Simulation summary

Formula; Space group; Case; Functional; Surface energy [J m-2]
La2GaAlO6; I4/m; (100) surface, 5.4 Å film; SevenNet-l3i5 (machine-learned potential); 0.9
D03 Fe3Co; Fm-3m; (110) surface, 4.0 Å film; DFT (PBE); 2.3